Computed values

Ti5Nb3CN7 (space group Cm), Bi substituting for Ti (site 3 of 4), 1 in 10 by r²SCAN+SOC => electronic density of states near the Fermi level (within about 0.4 eV) 0.376 states/eV per atom
Ir4Ni2Pd3 (space group Immm) by LDA => electronic density of states near the Fermi level (within about 0.4 eV) 1.509 states/eV per atom
Hf₂WIrO₈ (space group Cmm2, #35), neutral vacant Hf site (Va_Hf) (site 2 of 2), periodic cell with 24 atoms by AM05 => electronic density of states near the Fermi level (within about 0.4 eV) 0.418 states/eV per atom
TaWN (space group P31m, #157) by HSE06 => electronic density of states near the Fermi level (within about 0.4 eV) 0.340 states/eV per atom
Ba₃Sc₂ZrO₉ (space group P3̄m1, #164), Lu atom occupying a Sc lattice site (Lu_Sc), 1 out of 4 by optB86b-vdW => electronic density of states near the Fermi level (within about 0.4 eV) 0.854 states/eV per atom
Sc3P2Bi (space group P63/mmc), neutral Sc-on-Bi antisite, 36-atom cell by LDA => electronic density of states near the Fermi level (within about 0.4 eV) 0.461 states/eV per atom
Mg3RuO6 (space group R-3) by r2SCAN => electronic density of states near the Fermi level (within about 0.4 eV) 0.289 states/eV per atom, spin polarisation in the vicinity of the Fermi level 98.64 %, maximum spin magnetic moment on a single atom 1.403 Bohr magnetons
ZrCu4Al8 (space group Immm) by r²SCAN+SOC => electronic density of states near the Fermi level (within about 0.4 eV) 0.307 states/eV per atom
ordered Zr₀.₅Ti₀.₅Au₃ (space group C2/m, #12), neutral Ti-on-Au antisite (Ti_Au) (next to 8 Au, 2 Ti and 2 Zr), periodic cell with 32 atoms by HSE06 => electronic density of states near the Fermi level (within about 0.4 eV) 0.536 states/eV per atom
MoNi9Al2 (space group P4/mmm) by LDA => electronic density of states near the Fermi level (within about 0.4 eV) 0.669 states/eV per atom
Ca₄Sc₄AlZn₁₅ (space group R3m, #160) by HSE06 (remark: doubtful: the average over energy may be far from the value at the Fermi level itself, and can even change the other way) => electronic density of states near the Fermi level (within about 0.4 eV) 0.394 states/eV per atom
CaFeIrP₂ (space group I4̄m2, #119), S atom occupying a P lattice site (S_P), 1 out of 10 by optPBE-vdW => electronic density of states near the Fermi level (within about 0.4 eV) 0.453 states/eV per atom
Pt₃Ni₅ (space group Cmmm, #65) by N12 => electronic density of states near the Fermi level (within about 0.4 eV) 1.581 states/eV per atom, spin polarisation in the vicinity of the Fermi level -39.22 %, maximum spin magnetic moment on a single atom 0.622 Bohr magnetons
Nb2W2S5Te3 (space group Pm) by rev-vdW-DF2 => electronic density of states near the Fermi level (within about 0.4 eV) 0.434 states/eV per atom
Ti2NbMoSe8 (space group Cm) by r²SCAN+rVV10 (remark: doubtful: the cells may be in different spin or electronic states, so their differences needn't come from the stated change) => electronic density of states near the Fermi level (within about 0.4 eV) 0.458 states/eV per atom, maximum spin magnetic moment on a single atom 0.454 Bohr magnetons
Pt₂Te (space group C2/m, #12), Pd atom occupying a Pt lattice site (Pd_Pt) (8-fold site), 1 out of 24 by MGGAC => electronic density of states near the Fermi level (within about 0.4 eV) 0.416 states/eV per atom